BaLa4Cr4TiO15 (C2/c, monoclinic) by r2SCAN+U => abs(CQ) for Ti 18.6 MHz, Ti NQR frequency ν_NQR (highest line) 3.89 MHz